Calculated properties

the reaction Mo((CH3)3CN)(N(CH3)2)* → Mo(N(CH3)2)* + (CH3)3CN* on Si-terminated tetragonal MoSi2(112) by rev-vdW-DF2 (remark: an earlier saddle may be higher; the saddle is mainly another motion than the bond's breaking) => transition-state Mo–C bond length for the bond being broken 2.62 Å, transition-state imaginary-mode wavenumber with immobile slab atoms, sign dropped 31 cm⁻¹, q_ads(TS), net Bader charge -1.56 e, zero-point energy correction to the forward activation energy -0.05 eV
amorphous InGaZnO4 of low density (5.24 g/cm³), hydroxyl's O at interstitial H (charge -1; with two electrons trapped on metals) by LAK ΔSCF on r2SCAN geometries (remark: a learned potential made the glass; without the cell's charged background, about 0.2 eV higher per unit of positive charge; some sites may ionize in a larger cell; some sites aren't minima in HSE06; most sites include a lasting rearrangement of the glass; most sites are probably less stable than at charge +1) => average O 1s BE shift for the 6 sites with 1 In and 1 Ga nearest neighbors (vs. the O mean in the defect-free film) 1.07 eV, average O 1s BE shift for the 6 sites with 1 In and 1 Zn nearest neighbors (vs. the O mean in the defect-free film) 0.80 eV, average O 1s BE shift for the 3 sites with 1 In and 2 Zn nearest neighbors (vs. the O mean in the defect-free film) 1.24 eV
fluorine solute at the Σ9 (114)[1-10] coincidence-site-lattice symmetric tilt boundary in bcc molybdenum, solute coverage of one atom per 0.84 nm² by RPBE (remark: the same calculation in r2SCAN missed its lab check) => solute binding energy at the most stable site relative to a substitutional site in bulk Mo, negative if bound -2.52 eV
Cu(111) (clean surface), reaction RuCp2 → C10H9Ru* + H* (by C-H scission; RuCp2 = bis(cyclopentadienyl)ruthenium) at a full inhibitor layer of ethanol (bound by EtOH → C2H5O* + ½ H2; 4.7 per nm²), less one molecule per cell,, 1.48 nm² supercell by r2SCAN+rVV10 (remark: not checked against measurements; the inhibitors move aside, over an unknown barrier) => reaction energy from the separated reactants to the adsorbed products -0.11 eV
In-Ga-O in the amorphous phase (In:Ga at. ratio 3:1), O atom (bonded to 3 In; 3.47 Å from the defect) at interstitial H (charge +1; as a hydroxyl; nearest metals In at 2.6 Å, In at 2.7 Å, In at 2.8 Å, Ga at 2.9 Å and In at 3.5 Å) by DFT-r2SCAN (remark: such values missed their lab check; a learned potential made the glass) => ¹⁷O NMR quadrupolar coupling parameter C_Q 5.46 MHz, η (EFG) 0.29
CN overlayer on CoAl(110) with both Al and Co exposed, surface cell area 0.91 nm² by r2SCAN+rVV10//rev-vdW-DF2 (remark: not checked against measurements; the energy of spin polarization is rev-vdW-DF2's; the slab's lower magnetic state isn't used) => adsorbate formation energy, averaged over all adsorbates at 6.6/nm², with respect to CH4(g), NH3(g) and H2(g) 1.97 eV
O vacancy near the interface of monoclinic HfO2(001) on amorphous SiO2, 1.5 Å into monoclinic HfO2 from interface 1, site bonded to 3 Hf by DFT-HSE06 (remark: one site in one model; this method missed its lab check) => ε_opt(+1→0) above the m-HfO2 VBM 5.04 eV, reorganization energy in the final charge state, q = +1 → 0 1.05 eV, ε_opt(0→+1) above the m-HfO2 VBM 2.87 eV, reorganization energy in the final charge state, q = 0 → +1 1.11 eV, offset ΔQ of the potential energy minima in the configuration coordinate diagram, +1/0 3.8 amu^½ Å
polar orthorhombic (Pca21) ZrO2 with Gd on 6.25% of the cation sites, Ti on 3.12% of the cation sites and compensating vacancies on 1.56% of the O sites, stress-free, one quasi-random Zr29Gd2TiO63 cell, single domain, axis 1 the long one and 3 along the polarization as counted from fluorite by r2SCAN+rVV10 (remark: not checked against measurements) => stiffness coefficient C11 345 GPa, stiffness coefficient C22 373 GPa, stiffness coefficient C33 372 GPa, stiffness coefficient C23 127 GPa, stiffness coefficient C13 110 GPa, stiffness coefficient C12 139 GPa
In-Ga-O in the amorphous phase (In:Ga at. ratio 1:5), O atom (bonded to 2 In and 1 Ga; 2.77 Å from the defect) at an O vacancy holding two H (charge 0; as two H on metals; the missing O was bonded to 1 In and 3 Ga; nearest metals Ga at 2.1 Å, Ga at 2.1 Å, In at 2.3 Å, Ga at 2.8 Å and In at 3.5 Å) by LAK on r2SCAN geometries (remark: such values missed their lab check; a learned potential made the glass) => ¹⁷O NMR quadrupolar coupling parameter C_Q 4.45 MHz
clean C54-TiSi2(001) surface, reaction MoO2Cl2 → MoOCl2* + O* at a full inhibitor layer of aniline (bound by aniline → C6H6N* + H*; 4.5 per nm²), 1.57 nm² supercell by optB88-vdW//r2SCAN+rVV10 (remark: not checked against measurements; the slab has a lower form) => reaction energy from the separated reactants to the adsorbed products -0.84 eV
gas-phase reaction ZnH(nPr) → ZnH + nPr by ωB97M-V//PBE0-D3(BJ) (remark: this method missed its lab check) => enthalpy of bond dissociation at 298 K 285.9 kJ mol⁻¹, reaction Gibbs free energy at 298 K and 1 bar 239 kJ mol⁻¹, reaction Gibbs free energy at 500 K and 1 bar 206 kJ mol⁻¹, reaction Gibbs free energy at 700 K and 1 bar 174 kJ mol⁻¹
aqueous Si–O hydrolysis (cluster: Si(OSiH3)3-OH, model for: SiO2, reagent: H2O, assisting species: H3PO4), 3 added explicit waters, c(etchant) = 1 mol/L, associative path instead of the lowest path located by ωB97M-V/C-PCM//B3LYP-D4 (remark: this method missed its lab check) => free energy of activation ΔG_act (25 °C, max. rise from reactants or any prior minimum) 81.4 kJ mol⁻¹